Calculated properties

## α-cristobalite SiO2 (101) with silanol number αOH = 4.9 nm⁻² (single silanols), N atom (in C4H13N2Si; bonded to 2 C and Si) of the adsorbed product of the step O-H* + SiH(NMe2)3 → O-SiH(NMe2)2* + HNMe2, coverage 0.61 per nm²
HSE06 ΔSCF on r2SCAN+rVV10 geometries results
remark: not checked against measurements; the product may have lower forms
EB(N 1s) − EB(N 1s, N bonded to 2 C and Si in gas-phase SiH(NMe2)3): 0.50 eV

## bare Ru(0001) surface, N atom (bonded to 2 C and Ti) of intact adsorbed Ti(NMe2)4, coverage 0.99 per nm²
PBEsol ΔSCF on r2SCAN+rVV10 geometries results
remark: not checked against measurements; the hole is probably overscreened in this small cell; a charge-transfer final state, so the main line may lie higher
ΔBE(N 1s) relative to N bound to 2 C and Ti in TDMAT vapor, with the surface's pre-adsorption work function φ added: 0.09 eV

## β-Si3N4(0001) (6.0 NH2/nm², 6.0 NH/nm²), N atom (in H4HfN2; bonded to 2 H and Hf; one of 2 alike) of the adsorbed product of the step N-H* + N-Hf(NH2)3* → (N)2Hf(NH2)2* + NH3 (earlier: HfCl4 binds at N-H and loses Cl as HCl, then NH3 replaces the grafted group's Cl with NH2, releasing HCl (three times)), coverage 0.67 per nm²
PBEsol ΔSCF on r2SCAN+rVV10 geometries results
remark: not checked against measurements; the product may have lower forms
EB(N 1s) − EB(N 1s of N bonded to 3 H in gas-phase NH3): -4.07 eV

## AlN, Y substitutional on Al (YAl), charge 0, atom: N with 3 Al at 1.85 to 1.86 Å and 1 Y at 2.16 Å, 2.2 Å from the defect
PBEsol ΔSCF on r2SCAN geometries results
remark: such values missed their lab check
ΔBE(N 1s) vs. defect-free bulk: -0.54 eV

## sinoite (Si2N2O), Bi substitutional on Si (BiSi), charge +1, atom: N with 2 Si at 1.73 Å and 1 Bi at 2.03 Å, 2.0 Å from the defect
PBEsol ΔSCF on r2SCAN geometries results
remark: such values missed their lab check; less sure, as charge may have moved towards the hole
ΔBE(N 1s) vs. defect-free bulk: 0.77 eV

## hydroxylated (-111) face of monoclinic-phase HfO2 bearing 2.3 terminal and 2.3 bridging OH groups per square nanometer, N atom (in C4H12HfN2; bonded to 2 C and Hf) of the adsorbed product of the step O-H* + O-Hf(NMe2)3* → (O)2Hf(NMe2)2* + HNMe2 (earlier: Hf(NMe2)4 binds at O-H and loses NMe2 as HNMe2), coverage 0.76 per nm²
PBEsol ΔSCF on r2SCAN+rVV10 geometries results
remark: not checked against measurements; the product may have lower forms
N 1s BE shift from N attached to 2 C and one Hf in TDMAHf vapor: -0.36 eV